Computed values

Pt<sub>5</sub>Ni<sub>2</sub>Ta [Pbam, orthorhombic] by r²SCAN => Ta 5d PDOS at E<sub>F</sub> (states/eV/Ta atom) 0.34, Ni 3d PDOS at E<sub>F</sub> (states/eV/Ni atom) 0.99, Pt 5d PDOS at E<sub>F</sub> (states/eV/Pt atom) 0.54
Ti2Nb5Rh [Pbam] by r²SCAN => Ti 3d PDOS at E<sub>F</sub> (states/eV/Ti atom) 1.48, Nb 4d PDOS at E<sub>F</sub> (states/eV/Nb atom) 0.97, Rh 4d PDOS at E<sub>F</sub> (states/eV/Rh atom) 0.37
AlGa<sub>3</sub>Zn<sub>4</sub>Ca<sub>2</sub> [P-4m2, tetragonal] by r²SCAN => Ca 3d PDOS at E<sub>F</sub> (states/eV/Ca atom) 0.34, Zn 3d PDOS at E<sub>F</sub> (states/eV/Zn atom) 0.014, Ga 4s PDOS at E<sub>F</sub> (states/eV/Ga atom) 0.033, Ga 4p PDOS at E<sub>F</sub> (states/eV/Ga atom) 0.54, Al 3p PDOS at E<sub>F</sub> (states/eV/Al atom) 0.35
IrK<sub>2</sub>Rb<sub>3</sub>O<sub>6</sub> [C2/m, monoclinic] by r²SCAN => Ir 5d PDOS at E<sub>F</sub> (states/eV/Ir atom) 2.37, O 2p PDOS at E<sub>F</sub> (states/eV/O atom) 0.73
Tl3CrSb2Te6 [C2/m] by r2SCAN+rVV10 => Te 5p PDOS at E<sub>F</sub> (states/eV/Te atom) 0.019
Mn<sub>13</sub>Ge<sub>2</sub> [P-1, triclinic] by r²SCAN => Mn 3d PDOS at E<sub>F</sub> (states/eV/Mn atom) 0.44, Ge 4s PDOS at E<sub>F</sub> (states/eV/Ge atom) 0.030, Ge 4p PDOS at E<sub>F</sub> (states/eV/Ge atom) 0.23
Al<sub>2</sub>CoFe [Pmma, orthorhombic] by r²SCAN => Fe 3d PDOS at E<sub>F</sub> (states/eV/Fe atom) 1.13, Co 3d PDOS at E<sub>F</sub> (states/eV/Co atom) 0.36, Al 3p PDOS at E<sub>F</sub> (states/eV/Al atom) 0.11
ZnNi<sub>5</sub>B<sub>2</sub> [Immm, orthorhombic] by r²SCAN => Ni 3d PDOS at E<sub>F</sub> (states/eV/Ni atom) 0.37, Zn 3d PDOS at E<sub>F</sub> (states/eV/Zn atom) 0.007, B 2p PDOS at E<sub>F</sub> (states/eV/B atom) 0.21
NiFe [Fd-3m, cubic] by r²SCAN => Fe 3d PDOS at E<sub>F</sub> (states/eV/Fe atom) 0.75, Ni 3d PDOS at E<sub>F</sub> (states/eV/Ni atom) 0.68
Nb<sub>5</sub>S<sub>8</sub> [C2/m, monoclinic] by r2SCAN+rVV10 => Nb 4d PDOS at E<sub>F</sub> (states/eV/Nb atom) 0.49, S 3p PDOS at E<sub>F</sub> (states/eV/S atom) 0.10
Sc<sub>6</sub>GeP<sub>2</sub>S<sub>3</sub> [C2/m, monoclinic] by r²SCAN => Sc 3d PDOS at E<sub>F</sub> (states/eV/Sc atom) 0.48, Ge 4s PDOS at E<sub>F</sub> (states/eV/Ge atom) 0.002, Ge 4p PDOS at E<sub>F</sub> (states/eV/Ge atom) 0.13, P 3p PDOS at E<sub>F</sub> (states/eV/P atom) 0.059, S 3p PDOS at E<sub>F</sub> (states/eV/S atom) 0.055
Hf5Sn3Ge [P63/mcm] by r²SCAN => Hf 5d PDOS at E<sub>F</sub> (states/eV/Hf atom) 0.59, Sn 5s PDOS at E<sub>F</sub> (states/eV/Sn atom) 0.010, Sn 5p PDOS at E<sub>F</sub> (states/eV/Sn atom) 0.098, Ge 4s PDOS at E<sub>F</sub> (states/eV/Ge atom) 0.008, Ge 4p PDOS at E<sub>F</sub> (states/eV/Ge atom) 0.19
Ga<sub>2</sub>PtLi<sub>2</sub> [R-3m, rhombohedral] by r²SCAN => Pt 5d PDOS at E<sub>F</sub> (states/eV/Pt atom) 0.19, Ga 4s PDOS at E<sub>F</sub> (states/eV/Ga atom) 0.043, Ga 4p PDOS at E<sub>F</sub> (states/eV/Ga atom) 0.39
NiLaCa [Cmcm, orthorhombic] by r²SCAN => Ca 3d PDOS at E<sub>F</sub> (states/eV/Ca atom) 0.50, La 5d PDOS at E<sub>F</sub> (states/eV/La atom) 1.08, La 4f PDOS at E<sub>F</sub> (states/eV/La atom) 0.088, Ni 3d PDOS at E<sub>F</sub> (states/eV/Ni atom) 0.29
La2Pt3Au4 [Fmmm] by r²SCAN => La 5d PDOS at E<sub>F</sub> (states/eV/La atom) 0.62, La 4f PDOS at E<sub>F</sub> (states/eV/La atom) 0.063, Pt 5d PDOS at E<sub>F</sub> (states/eV/Pt atom) 0.25, Au 5d PDOS at E<sub>F</sub> (states/eV/Au atom) 0.060
Ga<sub>3</sub>Pt<sub>2</sub>Sr<sub>4</sub> [C2/m, monoclinic] by r²SCAN => Sr 4d PDOS at E<sub>F</sub> (states/eV/Sr atom) 0.36, Pt 5d PDOS at E<sub>F</sub> (states/eV/Pt atom) 0.16, Ga 4s PDOS at E<sub>F</sub> (states/eV/Ga atom) 0.030, Ga 4p PDOS at E<sub>F</sub> (states/eV/Ga atom) 0.41